First-principles data

Compound	Space group	System	Theory	Remark	Result
RhSi	Pnma	solute Zr atoms, chemical potentials bounded by the elemental phases or spontaneous vacancy formation, competing compounds not considered	r2SCAN	this method missed its lab check; may not be converged with the cell's size; this route is in doubt	equilibrium activation energy for diffusion by the Rh vacancy mechanism, relative to its most stable site (Rh-rich limit) 7.20 eV; Q (V_Rh mechanism, equilibrium, Si-rich, from the most stable site) 3.55 eV
RhAl	Pm-3m	dissolved Bi, rich limits set by the pure elements or spontaneous vacancies, ignoring other compounds	RPBE on r²SCAN geometries	the same calculation in r2SCAN missed its lab check; may not be converged with the cell's size; this route is in doubt	equilibrium activation energy for diffusion by the Rh vacancy mechanism, relative to its most stable site (Rh-rich limit) 7.23 eV; Q (V_Rh mechanism, equilibrium, Al-rich, from the most stable site) 2.66 eV